Simulation summary

Task: estimate the LDA result for rutile-type ruthenium(IV) oxide (-2.4% biaxial strain in the (001) plane).
Answer: DOS near EF (about ±0.2 eV) 0.520 states/eV per atom